First-principles data

Within GGA-PBE, an atomically thin sheet of vanadium disulfide (VS2) (uniaxial strain of -0.75% parallel to the shortest primitive vector) is found to have an IP of 5.9 eV.
Within GGA-PBEsol, an atomically thin sheet of TiHf2S6 (in the Hf2ZrS6 lattice) is found to have an IP of 6.3 eV.